Computed values

crystal  symmetry  system  theory  mean nearest-neighbor separation [Å]  minimum first-shell coordination distance d_min of Ag [Å]  distance from silver to the furthest atom in its first coordination sphere [Å]
double perovskite Cs2AgInF6  Fm-3m  +3% uniaxial strain along [001], other dimensions held  r²SCAN  2.354  2.431  2.564